Q: What does rev-vdW-DF2 give for Ti(CH3CH(CH3)O)3(CH3C(CH3)O) adsorbed on Si-terminated C49-TiSi2(021) (axes a < c < b)?
A: The d_max(Ti-O) within the adsorbate is 1.99 Å and the d_max(C-O) within the adsorbate is 1.47 Å.